Computed values

1. ordered Sn0.75Ge0.25O2 [Cm], neutral antisite Ge on the Sn sublattice (site 3 of 3), 36-atom cell, from the pure elements: SCAN+rVV10 (remark: doubtful: it includes the strain energy of another functional's geometry) formation energy 0.18 eV
2. Y2TiNbGe2 [P-4m2], neutral Nb-on-Y antisite, 24-atom cell, from the pure elements: r2SCAN meta-GGA formation energy 1.38 eV
3. WMo2AlN4 [P3m1], neutral H interstitial, 32-atom cell, from the pure elements: DFT (PBEsol) formation energy -0.54 eV
4. CaAu2 [Imma], neutral interstitial H, 24-atom cell, Ca-rich: r2SCAN meta-GGA formation energy 0.35 eV
5. Ga2Al2NP3 [R3m], neutral N vacancy, 32-atom cell, from the pure elements: DFT (PBEsol) formation energy 2.33 eV
6. Ti5Si3O [P6_3/mcm], neutral O vacancy, 36-atom cell, from the pure elements: r2SCAN+rVV10 formation energy 5.12 eV
7. In3AlAs2Sb2 [P1], neutral As vacancy (next to 2 Al and 2 In), 32-atom cell, from the pure elements: TM (remark: doubtful: it includes the strain energy of another functional's geometry) formation energy 2.75 eV
8. BaScAuS3 [Cmcm], neutral native S interstitial, 36-atom cell, from the pure elements: HSE06 hybrid DFT (remark: doubtful: it includes the strain energy of another functional's geometry) formation energy 1.80 eV
9. CoNi7Ge4 [Pm], neutral Ni vacancy (site 3 of 7), 24-atom cell, from the pure elements: PET-OMat-S (machine-learned potential) formation energy 0.59 eV
10. beta-TcCl3, neutral antisite Cl on the Tc sublattice, 32-atom cell, Cl-rich: PET-OMAD-S (machine-learned potential) (remark: doubtful: it includes the strain energy of another functional's geometry) formation energy -0.75 eV
11. Pd6NiCu [P4/mmm], neutral antisite Ni on the Cu sublattice, 32-atom cell, from the pure elements: r2SCAN meta-GGA (remark: doubtful: the cells may be in different spin or electronic states, so their differences needn't come from the stated change) formation energy 0.34 eV
12. UNi2P2 [I4/mmm], neutral Ni vacancy, 25-atom cell, from the pure elements: r2SCAN meta-GGA (remark: doubtful) formation energy 0.52 eV
13. HfRhNi2 [P4/mmm], neutral interstitial C, 32-atom cell, from the pure elements: r2SCAN meta-GGA formation energy -0.44 eV
14. HfZr2MoC4 [R3m], neutral antisite Zr on the Hf sublattice, 32-atom cell, from the pure elements: HSE06 hybrid DFT (remark: doubtful: it includes the strain energy of another functional's geometry) formation energy -0.16 eV
15. Cd2HgSeTe2 [P3m1], neutral Cd vacancy (next to 4 Se), 36-atom cell, from the pure elements: r2SCAN meta-GGA formation energy 3.37 eV
16. NiSbAs [Pmn21], neutral Ni-on-As antisite, 24-atom cell, from the pure elements: MACE-MPA-0 (machine-learned potential) formation energy 1.55 eV
17. SrPtAl2Si [I4mm], neutral native Sr interstitial, 25-atom cell, from the pure elements: SG4 formation energy 4.95 eV
18. WRh6Sn [P4/mmm], neutral Rh vacancy (next to 8 Rh and 4 Sn), 32-atom cell, from the pure elements: DFT (PBEsol) formation energy 1.38 eV
19. Sr4PbSe5 [I4/m], neutral Pb-on-Sr antisite, 30-atom cell, from the pure elements: r2SCAN+SOC formation energy 3.68 eV
20. InGa2Al4P7 [Imm2], neutral Ga vacancy (site 1 of 2), 28-atom cell, from the pure elements: DFT (PBEsol) formation energy 3.06 eV
21. V2Cr3 [I4/mmm], neutral antisite Cr on the vanadium sublattice, 25-atom cell, V-rich: optB88-vdW (remark: doubtful: it includes the strain energy of another functional's geometry) formation energy 0.26 eV
22. Ga5Al3As2Sb6 [Pm], neutral Sb vacancy (site 6 of 6), 32-atom cell, from the pure elements: DFT-LDA (remark: doubtful: it includes the strain energy of another functional's geometry) formation energy 3.00 eV
23. Pd6InSb [P-6m2], neutral Pd vacancy (site 1 of 2), 24-atom cell, from the pure elements: OFR2 (remark: doubtful: it includes the strain energy of another functional's geometry) formation energy 1.01 eV
24. Nb2MoCu [P4/mmm], neutral antisite Cu on the Nb sublattice, 32-atom cell, from the pure elements: r2SCAN meta-GGA formation energy 0.98 eV